Compound; Space group; System; Theory; Remark; Ionization energy [eV]
Mo3S3SeTe2; Cm; 2D sheet, 1 ML; vdW-DF3-opt1; doubtful; 5.09
NaHS (11-20); R3m; 11.1 Å thick; PBEsol; -; 5.47
GaIn4NAs4 (100); I-4; 9.1 Å thick; HSE06; -; 5.29
WTe2; -; Se substitutional on Te (SeTe) in a sheet, with 7.14% selenium; HISS+SOC; doubtful; 4.77
AlGaCl4 (001); P21/c; 9.4 Å thick; vdW-DF3-opt2; -; 7.28
InLiK2As2 (110); Cmce; 9.9 Å thick; LAK; -; 3.66
Ga3In3STe5; -; neutral antisite Te on the S sublattice (TeS) in a sheet, 60-atom simulation cell; HSE06; doubtful; 5.59
MnSc2Mg2S6; -; film with its surfaces parallel to the (110) planes, about 10 Å thick, orientation given in the ordered crystal's axes, with tellurium in place of the outermost sulfur; HISS; -; 6.39
MnTe2S6; C2/m; 2D sheet, 2-layer; rVV10; -; 5.79
KLiCu2Cl4; I222; (001) surface, 16.0 Å film; rev-vdW-DF2; doubtful: the result may owe much to the strain of another method's geometry; 5.47
CBiO3; -; 2D sheet; r²SCAN+D4; -; 5.63
In3GaSe3S; Pmc21; sheet, 2 layers; r²SCAN+D4; doubtful; 6.04
Cd2STe; Pmn21; (100) surface, 13.1 Å film; PBEsol+D3; -; 5.57
RhKSe2 (11-20); R3m; 9.6 Å thick; mBEEF; -; 3.83
Al2Mg2S2Se3; -; 2D sheet; TPSS; -; 4.87
Sc2S3 (001); Fddd; 10.9 Å thick; LDA; -; 5.73
BiCuSr (11-20); R3m; 4.6 Å thick; r²SCAN+SOC; -; 2.60
LiAs (100); P21/c; 10.2 Å thick; LDA; -; 3.87
CuAlTe2; Pm; sheet, 2 layers; HSE06+D3; doubtful; 5.04
VSiO3; C2/c; (001) surface, 5.0 Å film; r²SCAN+D3(BJ)-ATM; not the ground state; 4.51
NaSbS2; -; film with its surfaces parallel to the (001) planes, about 11 Å thick, with silver in place of the outermost sodium; optB86b-vdW; -; 5.24
TiZrHf2S8; Pm; 2D sheet, 2-layer; vdW-DF2; -; 6.33
Bi2Se2Te; -; 2D sheet; r²SCAN-L; doubtful; 5.59
Si2CGe (110); Fmm2; 8.1 Å thick; PBEsol; -; 4.63